one W atom on free-standing pristine graphene, at 4% biaxial tension, at its adsorption site
functional: r²SCAN+rVV10
remark: the spin state depends on the k-mesh
Hirshfeld moment of W: 4.89 μB
net spin moment: 6 μB